Computed values

crystal & symmetry & case & functional & remark & result \\
\hline
AgMgPdZr & #216 & Mg_Zr^0, 32-atom supercell & MS-PBEl & - & density of states N(E) averaged over approximately E_F ± 0.4 eV 0.601 states/eV per atom \\
Bi3Ca9N2 & #164 & C_i^0, 28-atom supercell & HSE06 & - & density of states N(E) averaged over approximately E_F ± 0.4 eV 0.025 states/eV per atom \\
AuIrRhZn3Zr3 & #143 & Al_Zn, 1 in every 9 substituted & HISS & - & density of states N(E) averaged over approximately E_F ± 0.4 eV 0.445 states/eV per atom \\
Au4V & #69 & v_Au^0 (next to 12 Au), 30-atom supercell & PBEsol & - & density of states N(E) averaged over approximately E_F ± 0.4 eV 0.675 states/eV per atom; near-E_F spin polarization 0.32 %; total magnetization of the cell 0.226 μB; highest spin moment of any atom 1.289 μB \\
GePtSc & #62 & - & HSE06 & - & density of states N(E) averaged over approximately E_F ± 0.4 eV 0.290 states/eV per atom \\
Ge2Nb & #153 & vanadium at the Nb position, 1 in every 9 substituted & vdW-DF3-opt1 & - & density of states N(E) averaged over approximately E_F ± 0.4 eV 0.379 states/eV per atom \\
ZrPd14Sn & P4/mmm & neutral Pd vacancy (site 3 of 5), 32-atom cell & HSE06 & - & density of states N(E) averaged over approximately E_F ± 0.4 eV 0.589 states/eV per atom \\
AsLaPt & #187 & - & PBEsol & - & density of states N(E) averaged over approximately E_F ± 0.4 eV 0.389 states/eV per atom \\
Mo2W3Al & Cm & - & HSE06 & - & density of states N(E) averaged over approximately E_F ± 0.4 eV 0.392 states/eV per atom; Voigt–Reuss–Hill shear modulus 135.6 GPa; VRH Young's modulus 347.6 GPa; highest Γ-point phonon frequency of the simulation cell 333.0 1/cm; Poisson's ratio (Hill) 0.281; polycrystalline longitudinal sound velocity 5.691 km/s \\
Au2GeSb & #166 & - & r²SCAN+rVV10 & - & density of states N(E) averaged over approximately E_F ± 0.4 eV 0.426 states/eV per atom \\
Ti4Co7Ge6 & Im-3m & - & HISS & - & density of states N(E) averaged over approximately E_F ± 0.4 eV 0.673 states/eV per atom \\
ZrTiAs & I4/mmm & - & SCAN+rVV10 & - & density of states N(E) averaged over approximately E_F ± 0.4 eV 0.559 states/eV per atom \\
C6Nb5Ta & #164 & - & r²SCAN+SOC & - & density of states N(E) averaged over approximately E_F ± 0.4 eV 0.336 states/eV per atom \\
Co3Cu4Al & P3m1 & - & TASK & - & density of states N(E) averaged over approximately E_F ± 0.4 eV 0.496 states/eV per atom; near-E_F spin polarization -49.13 %; highest spin moment of any atom 1.941 μB \\
Ga2PTi6 & #189 & - & r²SCAN+SOC & - & density of states N(E) averaged over approximately E_F ± 0.4 eV 0.859 states/eV per atom \\
Pd5Pt & #187 & Ag_Pd (site 2 of 3), 1 in every 45 substituted & r2SCAN & - & density of states N(E) averaged over approximately E_F ± 0.4 eV 1.741 states/eV per atom \\
Hf6BGe2 & P31m & neutral Hf vacancy (14-fold site), 27-atom cell & HSE12s & - & density of states N(E) averaged over approximately E_F ± 0.4 eV 0.545 states/eV per atom \\
LaAu3In4 & P4/mmm & - & MS1 & - & density of states N(E) averaged over approximately E_F ± 0.4 eV 0.405 states/eV per atom \\
Co3GeSi3 & #8 & - & PBEsol & - & density of states N(E) averaged over approximately E_F ± 0.4 eV 0.753 states/eV per atom; highest Γ-point phonon frequency of the simulation cell 411.5 1/cm \\
SnTi2 & #194 & Mg_Ti (11-fold site), 1 in every 24 substituted & LDA & - & density of states N(E) averaged over approximately E_F ± 0.4 eV 1.004 states/eV per atom \\
Ge6SiSn5 & #1 & Pb_Sn (next to 3 Ge and 1 Sn), 1 in every 10 substituted & rev-vdW-DF2 & - & density of states N(E) averaged over approximately E_F ± 0.4 eV 0.118 states/eV per atom \\
Au8Ga2Sb & C2/m & - & HSE06 & - & density of states N(E) averaged over approximately E_F ± 0.4 eV 0.244 states/eV per atom \\
BaPt2Sb2 & C2/m & - & HSE06 & - & density of states N(E) averaged over approximately E_F ± 0.4 eV 0.427 states/eV per atom \\
Ga4NiPd3 & #146 & - & HSEsol & - & density of states N(E) averaged over approximately E_F ± 0.4 eV 0.250 states/eV per atom \\
Ni5Pt3 & #12 & Ga_Pt (site 2 of 2), 1 in every 9 substituted & HSE06 & doubtful: the cells may be in different spin or electronic states, so their differences needn't come from the stated change & density of states N(E) averaged over approximately E_F ± 0.4 eV 0.297 states/eV per atom; near-E_F spin polarization -16.17 %; total magnetization of the cell 15.47 μB; highest spin moment of any atom 1.168 μB \\
Sb3AsTe3 & C2/m & neutral Te vacancy (site 2 of 3), 42-atom cell & HSE12s & - & density of states N(E) averaged over approximately E_F ± 0.4 eV 0.195 states/eV per atom \\
L12 NbRu3 & - & Sc_Ru, 1 in every 24 substituted & HSE06 & - & density of states N(E) averaged over approximately E_F ± 0.4 eV 0.843 states/eV per atom \\
CoCu2Zr & #139 & - & r2SCAN & - & density of states N(E) averaged over approximately E_F ± 0.4 eV 0.347 states/eV per atom \\
Y2FeIr4P3 & C222 & - & r2SCAN & - & density of states N(E) averaged over approximately E_F ± 0.4 eV 0.281 states/eV per atom; near-E_F spin polarization -0.12 %; highest spin moment of any atom 2.776 μB \\
NiPd7 & #225 & V_Pd^0 (next to 12 Pd), 32-atom supercell & r2SCAN & - & density of states N(E) averaged over approximately E_F ± 0.4 eV 1.256 states/eV per atom; near-E_F spin polarization -47.11 %; highest spin moment of any atom 1.124 μB \\
AlGaNb6 & #200 & V_Nb^0, 32-atom supercell & PBEsol & - & density of states N(E) averaged over approximately E_F ± 0.4 eV 1.125 states/eV per atom \\
Zr2TiMoSe8 & C2/m & - & r2SCAN & - & density of states N(E) averaged over approximately E_F ± 0.4 eV 0.483 states/eV per atom \\